DFT results

[DD-RSH-CAM] cubic Y2O3, point defect N_i (remark: a lower state may be missing; the guest may have taken a host atom's site; a further charge may be stable; this method missed its lab check): minimum stable charge state = -3 e